DFT results

low-density amorphous InGaZnO4 (4.75 g/cm³), In atom (bonded to 5 O and 1 H; to 5 O without the defect; 1.92 Å from the defect) at interstitial H (charge -1; as H on metal; nearest metals In at 1.9 Å, In at 1.9 Å, Ga at 3.2 Å, Ga at 3.2 Å and Zn at 3.3 Å) by LAK on r2SCAN geometries (remark: such values missed their lab check, which had only other elements; a learned potential made the glass; usually not the lowest form at this charge; includes a lasting rearrangement of the glass) → C_Q (e²qQ/h) of ¹¹⁵In -150 MHz